Computed values

When a free-standing (110) nanofilm (thickness 1.21 nm) of rhodium metal (Rh) (Fm-3m) (9 atomic layers thick, top surface covered by an ordered fluorine overlayer at 9.8 atoms nm⁻²) is calculated with DFT (r2SCAN) (remark: magnetic here, unlike the bulk, perhaps spuriously), the optimized spacing between layers 1 and 2, counted from the top surface is 1.342 angstrom, the optimized spacing between layers 2 and 3, counted from the top surface is 1.301 angstrom and the optimized spacing between layers 3 and 4, counted from the top surface is 1.388 angstrom.
We ran one-shot HSE06 on r2SCAN+rVV10 orbitals and geometries on a self-supporting (110)-cut sheet of tetragonal anatase (I41/amd) TiO2 made up of 12 layers of cations (3 H2O adsorbed on each surface per 25 Å² cell) (remark: not checked against measurements; some molecules are loosely bound and turn easily; sensitive to the arrangement of H; one-shot gaps come out too wide in this compound; the k-mesh can miss a band edge) and found that its electron affinity (EA) at the higher-vacuum-level face is 2.61 eV, its electron affinity (E_vac − EC), lower-E_vac surface is 2.56 eV and its calculated band gap (counting any surface states) is 4.27 eV.
When the Fe_Ga-Ca_Ga complex in gallium nitride (GaN) (charge 0, spin 2, about Cs symmetry, nucleus: Ga with 4 N at 1.94 to 1.96 Å, 3.21 Å from the atom with the most spin, mean of 2 alike) is calculated with PBEsol on HSE06 geometries (remark: the isotropic part lacks core polarization), the Fermi contact term for ⁶⁹Ga is 13.2 MHz and the anisotropic part (A∥ − a_iso)/2 of the ⁶⁹Ga hyperfine interaction is 1.78 MHz.
We ran RPBE on rescaled r2SCAN geometries on interstitial N in TiSi2 (Cmcm) (most stable site, N next to 3 Si and 2 Ti, N taken from N2 gas) (remark: not checked against measurements) and found that its E_sol (no ZPE) is 1.47 eV and its solution energy including r2SCAN zero-point energy is 1.51 eV.
We ran LAK on r2SCAN geometries on an O atom (bonded to 2 Ga and 1 Zn; 2.86 Å from the defect) at an O vacancy with one H 3.4 Å away (charge +1; as H on metal; the missing O was bonded to 2 Ga and 1 Zn; the metals nearest to the vacant site are Ga at 1.7 Å, Ga at 2.0 Å, Zn at 2.1 Å, Ga at 3.3 Å and Zn at 3.4 Å) in a-GaZnO (Ga:Zn = 2:1) (remark: such values missed their lab check; a learned potential made the glass; the sign means little, as η is near 1) and found that its C_Q(¹⁷O) is -4.24 MHz.
When the band of the C-C stretch of CH bonded to two C and Co (mixed with the bend of CH bonded to two C and Co; the higher in wavenumber of 2 such; 2 modes per cell) at the reacting site after the step CoCp(CO)2 → Co(C5H5)(CO)* + CO* on bare Ru(0001) surface (cell covering 1.0 square nanometres) is calculated with rev-vdW-DF2 (remark: such values missed their lab check in r2SCAN+rVV10; the product may have lower forms), the intensity-weighted band center in the harmonic approximation is 1338 cm^-1.
We ran optB88-vdW//rev-vdW-DF2 on CH3 adsorbed on Al-terminated γ-TiAl(110) precovered with 4.4 Al(CH3) per nm² (1.37 nm² of surface per periodic cell) (remark: the same calculation in rev-vdW-DF2 missed its lab check on clean surfaces) and found that its adsorption energy ΔE_ads (exothermic negative) is -2.06 eV and its change in adsorption energy relative to the clean surface (positive = weaker binding) is -0.17 eV.
When the H_i-Ta_Zr complex in monoclinic zirconium dioxide (charge +1, spin 1/2, about C1 symmetry, nucleus: Zr with 7 O at 2.05 to 2.28 Å, 3.43 Å from the atom with the most spin) is calculated with hybrid DFT (HSE06) (remark: not checked against measurements; this charge is never the stable one), the ⁹¹Zr nuclear quadrupole coupling constant (NQCC) is -25.4 MHz and the electric field gradient asymmetry parameter is 0.11.
We ran r2SCAN+rVV10 on rocksalt-structured AlN with 4.17% of its cation sites taken by In and 4.17% by La (fully relaxed, single Al44In2La2N48 SQS) and found that its effective coordination number (ECN) of Al is 5.7, its average bond length of Al is 2.035 angstrom, its effective coordination number (ECN) of La is 6.0, its average bond length of La is 2.332 angstrom, its effective coordination number (ECN) of In is 6.0 and its average bond length of In is 2.205 angstrom.
When the oxidation of the Si-Si bond in the silicon cluster model SiH(SiH3)2-SiH3 by H2O2 in aqueous solution (4 additional explicit water molecules, 1 M etchant, stepwise oxidation) is calculated with r2SCAN-D4/SMD//B3LYP-D4 (remark: this method missed its lab check), the effective activation Gibbs energy at 25 °C (maximum rise above the lowest preceding minimum, reactants included) is 91.4 kJ mol⁻¹ and the log10(k_Eyring/s⁻¹) per bond at 25 °C with 1 mol/L etchant is -3.2.
When CH3 on the (321) surface of molybdenum precovered with 7.2 chlorine atoms per nm² (1.11 nm² of surface per periodic cell) is calculated with RPBE//rev-vdW-DF2 (remark: the same calculation in rev-vdW-DF2 missed its lab check on clean surfaces), the adsorption energy ΔE_ads (exothermic negative) is -1.62 eV and the change in adsorption energy relative to the clean surface (positive = weaker binding) is 0.72 eV.
When Cr_In in c-indium(III) oxide (C2 In site, q = 0, 3 unpaired spins) is calculated with DFT (PBEsol) (remark: sensitive to a small gap between the defect's levels), the Cr self-force constant along the softest principal axis is 12.9 eV/Å², the intermediate principal value of the onsite force-constant tensor Φii of the chromium atom is 16.1 eV/Å² and the on-site force constant of Cr along the stiffest direction is 17.7 eV/Å².
We ran DFT (PBEsol) on the band of the antisymmetric C-H stretch of CH3 bonded to In (4 modes per cell) at the reacting site after the step Hf-O-H* + InMe3 → Hf-O-InMe2* + CH4 (earlier: HfCl4 binds at O-H and loses Cl as HCl, then H2O replaces the grafted group's Cl with OH, releasing HCl (three times)) on α-cristobalite SiO2(101) surface with 4.9 single silanol groups per nm² (cell covering 1.6 square nanometres) (remark: the product may have lower forms) and found that its mean bond distance of the stretching bonds is 1.101 angstrom.
We ran rev-vdW-DF2 on WOCl4 on the Si-precovered (14.5 atoms nm⁻²), Si-terminated tetragonal WSi2(112) surface (1.24 nm² of surface per periodic cell) (remark: this method missed its lab check on clean surfaces; the surface itself rearranges; the layer rearranges into a lower form than its reference; the search may have missed a lower arrangement of the layer) and found that its adsorption energy ΔE_ads (exothermic negative) is -1.93 eV.
We ran r2SCAN+rVV10 on the removal of one surface atom as ZnF2(g) on rearranged form of fluorinated wurtzite ZnO(10-10), with F, after replacing 3.0 O per nm² by 2 F each (1.34 nm² cell) (remark: not checked against measurements; a rebuilt layer, which a real surface needn't reach; an upper bound) and found that its removal energy at the easiest site found, with any ligands taken from the surface is 3.76 eV.
When interstitial O at the coherent twin boundary on (111) in Ge (Fd-3m) (charge 0) is calculated with PBEsol on rescaled r2SCAN geometries (VASP) (remark: not checked against measurements), the E_seg at the most favorable fault site, negative for attraction to the fault is -0.093 eV.
When the reaction Al-O + HCl → Al-Cl + H-O of one molecule with one Al-O bond in non-crystalline LaAlO3 (one representative bond, r = 1.73 Å, attacked atom Al (neighbors O ×4), leaving atom O (neighbors Al ×2, La ×2, angles to the bond 84°/118°/131°)) is calculated with r2SCAN+rVV10 (remark: a learned potential made the glass), the calculated gamma-point energy gap of the simulation cell before exposure to the molecule is 3.95 eV.
We ran r2SCAN on r2SCAN+rVV10 geometries on the reaction Sr-O + NH3 → Sr-NH2 + H-O of one molecule with one Sr-O bond in non-crystalline SrTiO3 (attack at Sr in 8-fold O coordination, breaking a typical 2.5 Å bond to O, which has 1 Ti and 3 Sr nearest neighbors and bond angles of 94°, 106° and 114° with that bond) (remark: the same calculation in r2SCAN+rVV10 missed its lab check on reaction energies; a learned potential made the glass; other bonds change too; the search is unsure in glasses with a metal) and found that its energy of reaction from the separated gas molecule and glass, negative when energetically favored is 1.69 eV.
We ran DFT (r2SCAN) on the Cl-for-O substitution in amorphous In-Ga oxide with 1 In to every 5 Ga (remark: a learned potential made the glass; not checked against measurements; some of its traps are shallow in r2SCAN, and may ionise in a larger cell) and found that its σ[ε(+1/-1)], site-to-site is 0.35 eV.
When gaseous WF5(OiPr) (name: pentafluoro(isopropoxo)tungsten) is calculated with binary-encounter-Bethe (BEB) theory on G0W0 levels//ωB97X-D3(BJ) (remark: not checked against measurements), the electron-impact total ionization cross section (TICS) at 15 eV is 0.445 Å², the electron-impact total ionization cross section (TICS) at 20 eV is 3.66 Å², the electron-impact total ionization cross section (TICS) at 30 eV is 9.80 Å², the electron-impact total ionization cross section (TICS) at 50 eV is 16.0 Å², the electron-impact total ionization cross section (TICS) at 70 eV is 18.3 Å² and the electron-impact total ionization cross section (TICS) at 100 eV is 19.1 Å².
We ran DFT (r2SCAN) on a Si dangling-bond centre with three Si neighbours near the interface of SiO2 and Si0.75Ge0.25(001) strained to Si (0.8 Å into the Si0.75Ge0.25 from interface 2, total charge 0, reaction: Si• + H2 → Si-H + H) (remark: one path at one site in one model; an end point may not be fully relaxed; the same calculation in HSE06 missed its lab check) and found that its asymptotic reaction energy (separated reactants to separated products) is 1.29 eV.
We ran optB88-vdW//rev-vdW-DF2 on conversion of the ring species cyclo[C(CH2CH3)(SiI3)CHCHCHCH]* to cyclo[C(CH2CH3)(SiI2)CHCHCHCH]* with release of I* onto Co/Si-terminated CoSi2(110) (remark: not checked against measurements) and found that its reaction energy at infinite separation of the adsorbed species is -1.65 eV.
We ran optB88-vdW on rev-vdW-DF2 geometries on an ordered monolayer of the alcohol C8H18O (R-OH → RO* + ½ H2, R = octyl) on uncoated NiAl(110) substrate (coverage 4.33 molecules nm⁻², 1 per surface cell) (remark: not checked against measurements) and found that its average reaction energy per adsorbate (uncoated surface and gas as reference, negative = favourable) is -1.91 eV.
When Se on O's site in ZnInGaO4 (R3m) (ordered model, (1 Ga + 3 Zn)-coordinated O site, neutral) is calculated with r2SCAN + T-matrix (remark: not checked against measurements; the real, disordered material conducts heat much less well), the minimum resonant phonon-scattering frequency, sharp or broad, from the phase shifts δ(ω) is 2.2 THz.
When the reaction Sr(NMe2)* + F* + Ga(NMe2)3(g) → Sr(NMe2)2* + GaF(NMe2)2(g) at a top Sr atom (originally bonded to 7 F) on SrF2 (111) (simulation cell with a 1.29 nm² cross-section parallel to the surface) is calculated with rev-vdW-DF2//r2SCAN+rVV10 (remark: not checked against measurements), the energy of reaction for ligand uptake is 1.49 eV.
We ran DFT (r2SCAN) on a Zn atom (bonded to 4 O; 3.76 Å from the defect) at an O vacancy holding one H (charge +1; as H on metal; the missing O was bonded to 2 Ga and 2 Zn; nearest metals Zn at 1.8 Å, Ga at 1.9 Å, Ga at 2.4 Å, Zn at 2.4 Å and Ga at 3.5 Å) in amorphous In-Ga-Zn oxide (In:Ga:Zn = 1:3:6) (remark: such values missed their lab check; a learned potential made the glass) and found that its ⁶⁷Zn C_Q is -26.6 MHz and its quadrupolar asymmetry parameter ηQ is 0.74.
We ran r2SCAN with a full core hole on an O atom (neighbours Ga at 1.91 Å (which has 4 O), Zn at 2.00 Å (4 O), Zn at 2.00 Å (4 O), Zn at 2.04 Å (4 O)) in amorphous Ga-Zn oxide (Ga:Zn = 1:2) (defect-free, quenched sample 5, 1 eV broadening, energy scale calibrated to ZnO's measured peak) (remark: not checked against measurements; a learned potential made the glass) and found that its X-ray absorption cross-section σ at O K-edge peak 1 of 2 is 1.18 Mb and its oxygen K-edge photoabsorption cross section at peak 2 of 2 is 0.93 Mb.
When the band of the O-H stretch of OH bonded to two Hf (one mode per cell) at the reacting site after the step O-MoF5* + H2O → O-MoF4(OH)* + HF (earlier: MoF6 binds at O-H and loses F as HF) on hydroxyl-terminated monoclinic HfO2(-111) with 2.3 terminal and 2.3 bridged OH per nm² (cell covering 1.3 square nanometres) is calculated with r2SCAN+rVV10 (remark: not checked against measurements; other bonds also changed, which the equation doesn't show; the product may have lower forms), the IR intensity per cell with the field normal to the surface is 20 km/mol.
When randomly distributed substitutional Si on Al sites in Ir-Al compound IrAl (Pm-3m) (c = 2.8/100 per lattice site, or 6% relative to Al sites only) is calculated with DFT (PBEsol), the density of states at the Fermi level is 0.38 states/(eV atom).
When an Y atom occupying an Ru site in amorphous Ru50Zr50 (mean across local environments, one per site) is calculated with PBEsol on r2SCAN geometries (remark: not checked against measurements; a learned potential made the glass), the E_f of the substitutional defect relative to bulk Y and bulk Ru is 1.30 eV.
We ran hybrid DFT (HSE06) on V_Si near the interface of HfO2 over SiO2 on Si(001) (interface 1: upper (001) face of Si next to SiO2, distance into Si: 4.4 Å, site coordination: 4 Si) (remark: one site in one model; the defect moves or rebonds away from this site; a nearby site is lower; a lower state of another sort isn't counted; not converged with the cell's size; a broken-symmetry spin state; this method missed its lab check; includes rebonding) and found that its mass-weighted atomic displacement on charge capture or emission, ΔQ (+2/0) is 18.7 amu^½ Å.
When P on Si's site next to Y on Hf's site in HfSiO4 (I41/amd) (charge -2, C1 symmetry) is calculated with DFT (r2SCAN), the mean P–O distance (defect P to 3 O neighbours) is 1.571 angstrom and the total spin moment m_spin is 0 Bohr magnetons.